Computed values

r2SCAN+rVV10 gives KPt2S3 in P-3m1 a formation energy from the elements of -0.79 eV/atom.
HSEsol gives monoclinic Be8Si8BiSb15 in C2 a density of 5.05 g/cm3 and a signed distance to the hull of all other phases (positive above) of 43 meV/atom.